Simulation summary

Formula	Space group	Method	Remark	Elongation of the equilibrium crystal shape	Flatness of the Wulff construction	Fraction of the Wulff shape covered by the predominant {hkl} family [%]	Weighted surface energy of the Wulff shape [J/m2]	Nanoparticle formation energy (size 5 nm) [eV atom⁻¹]
V3WSb4O20	P2	r2SCAN+rVV10	with most of the surface rearranged	1.19	1.76	35	0.557	-1.760